Calculated properties

According to r2SCAN+SOC, electrons in the conduction band of beta-divanadium pentoxide has a thermoelectric power (TEP) at 600 K with doping of 1e+18 per cubic centimetre of -674 μV K⁻¹, a thermoelectric power (TEP) at 600 K with doping of 1e+19 per cubic centimetre of -475 μV K⁻¹, a thermoelectric power (TEP) at 600 K with doping of 1e+20 per cubic centimetre of -280 μV K⁻¹ and a thermoelectric power (TEP) at 600 K with doping of 1e+21 per cubic centimetre of -111 μV K⁻¹. According to HSE06+SOC, electrons in BaC2 in C2/c has a thermoelectric power (TEP) at 600 K with doping of 1e+18 per cubic centimetre of -521 μV K⁻¹, a thermoelectric power (TEP) at 600 K with doping of 1e+19 per cubic centimetre of -325 μV K⁻¹ and a thermoelectric power (TEP) at 600 K with doping of 1e+20 per cubic centimetre of -144 μV K⁻¹. At the HSE06+SOC level, p-type carriers in AuTeI in P2_1/c shows a thermoelectric power (TEP) at 600 K with doping of 1e+18 per cubic centimetre of 622 μV K⁻¹, a thermoelectric power (TEP) at 600 K with doping of 1e+19 per cubic centimetre of 424 μV K⁻¹, a thermoelectric power (TEP) at 600 K with doping of 1e+20 per cubic centimetre of 233 μV K⁻¹ and a thermoelectric power (TEP) at 600 K with doping of 1e+21 per cubic centimetre of 92 μV K⁻¹. According to HSE06+SOC, electrons in PbZrO3 in R-3 has a thermoelectric power (TEP) at 600 K with doping of 1e+18 per cubic centimetre of -749 μV K⁻¹, a thermoelectric power (TEP) at 600 K with doping of 1e+19 per cubic centimetre of -551 μV K⁻¹, a thermoelectric power (TEP) at 600 K with doping of 1e+20 per cubic centimetre of -353 μV K⁻¹ and a thermoelectric power (TEP) at 600 K with doping of 1e+21 per cubic centimetre of -158 μV K⁻¹. At the r2SCAN+SOC level, p-type carriers in BaSnV2O8 in C2/m shows a thermoelectric power (TEP) at 600 K with doping of 1e+18 per cubic centimetre of 748 μV K⁻¹, a thermoelectric power (TEP) at 600 K with doping of 1e+19 per cubic centimetre of 550 μV K⁻¹, a thermoelectric power (TEP) at 600 K with doping of 1e+20 per cubic centimetre of 353 μV K⁻¹ and a thermoelectric power (TEP) at 600 K with doping of 1e+21 per cubic centimetre of 167 μV K⁻¹. At the r2SCAN+SOC level, holes in KCuHfS3 in Cmcm (remark: The undoped crystal's own electrons and holes change the coefficient by 10 μV/K or more up to 10¹⁸ per cm³ at 900 K, and the second set's often at heavier doping and lower temperature too. Those values hang on the gap, and on giving electrons and holes the same relaxation time. r2SCAN usually makes a gap too narrow. HSE06 gives these bands a gap of 1.64 eV) shows a thermoelectric power (TEP) at 600 K with doping of 1e+18 per cubic centimetre of 604 μV K⁻¹, a thermoelectric power (TEP) at 600 K with doping of 1e+19 per cubic centimetre of 406 μV K⁻¹, a thermoelectric power (TEP) at 600 K with doping of 1e+20 per cubic centimetre of 210 μV K⁻¹ and a thermoelectric power (TEP) at 600 K with doping of 1e+21 per cubic centimetre of 54 μV K⁻¹. At the HSE06+SOC level, electrons in the conduction band of B3 zinc monoxide shows a thermoelectric power (TEP) at 600 K with doping of 1e+18 per cubic centimetre of -404 μV K⁻¹, a thermoelectric power (TEP) at 600 K with doping of 1e+19 per cubic centimetre of -213 μV K⁻¹ and a thermoelectric power (TEP) at 600 K with doping of 1e+20 per cubic centimetre of -71 μV K⁻¹. According to HSE06+SOC, p-type carriers in zinc hexathiohypodiphosphate (Zn2P2S6) in C2/m has a thermoelectric power (TEP) at 600 K with doping of 1e+18 per cubic centimetre of 655 μV K⁻¹, a thermoelectric power (TEP) at 600 K with doping of 1e+19 per cubic centimetre of 458 μV K⁻¹, a thermoelectric power (TEP) at 600 K with doping of 1e+20 per cubic centimetre of 264 μV K⁻¹ and a thermoelectric power (TEP) at 600 K with doping of 1e+21 per cubic centimetre of 94 μV K⁻¹. According to r2SCAN+SOC, electrons in Ag3CuIn4Te8 in P-4 (remark: The undoped crystal's own electrons and holes change the coefficient by 10 μV/K or more up to 10¹⁸ per cm³ at 600 K and up to 10¹⁸ at 900 K, and the second set's often at heavier doping and lower temperature too. Those values hang on the gap, and on giving electrons and holes the same relaxation time. r2SCAN usually makes a gap too narrow. HSE06 gives these bands a gap of 0.77 eV) has a thermoelectric power (TEP) at 600 K with doping of 1e+18 per cubic centimetre of -226 μV K⁻¹ and a thermoelectric power (TEP) at 600 K with doping of 1e+19 per cubic centimetre of -99 μV K⁻¹. According to HSE06+SOC, electrons in the conduction band of selenium monosulfide (SeS) in P1 has a thermoelectric power (TEP) at 600 K with doping of 1e+18 per cubic centimetre of -661 μV K⁻¹, a thermoelectric power (TEP) at 600 K with doping of 1e+19 per cubic centimetre of -463 μV K⁻¹, a thermoelectric power (TEP) at 600 K with doping of 1e+20 per cubic centimetre of -274 μV K⁻¹ and a thermoelectric power (TEP) at 600 K with doping of 1e+21 per cubic centimetre of -128 μV K⁻¹. At the r2SCAN+SOC level, p-type carriers in CsPdCl3 in Ibam (remark: The undoped crystal's own electrons and holes change the coefficient by 10 μV/K or more up to 10¹⁸ per cm³ at 900 K, and the second set's often at heavier doping and lower temperature too. Those values hang on the gap, and on giving electrons and holes the same relaxation time. r2SCAN usually makes a gap too narrow. HSE06 gives these bands a gap of 3.05 eV; The holes are so heavy that they may hop rather than move in bands, which the calculation assumes) shows a thermoelectric power (TEP) at 600 K with doping of 1e+18 per cubic centimetre of 775 μV K⁻¹, a thermoelectric power (TEP) at 600 K with doping of 1e+19 per cubic centimetre of 577 μV K⁻¹, a thermoelectric power (TEP) at 600 K with doping of 1e+20 per cubic centimetre of 379 μV K⁻¹ and a thermoelectric power (TEP) at 600 K with doping of 1e+21 per cubic centimetre of 184 μV K⁻¹. According to r2SCAN+SOC, p-type carriers in SrPdSi in P2_13 (remark: The undoped crystal's own electrons and holes change the coefficient by 10 μV/K or more up to 10²¹ per cm³ at 300 K, up to 10²¹ at 600 K and up to 10²¹ at 900 K, and the second set's often at heavier doping and lower temperature too. Those values hang on the overlap, and on giving electrons and holes the same relaxation time. HSE06 gives these bands no gap) has a thermoelectric power (TEP) at 600 K with doping of 1e+18 per cubic centimetre of 19 μV K⁻¹, a thermoelectric power (TEP) at 600 K with doping of 1e+19 per cubic centimetre of 19 μV K⁻¹, a thermoelectric power (TEP) at 600 K with doping of 1e+20 per cubic centimetre of 19 μV K⁻¹ and a thermoelectric power (TEP) at 600 K with doping of 1e+21 per cubic centimetre of 19 μV K⁻¹.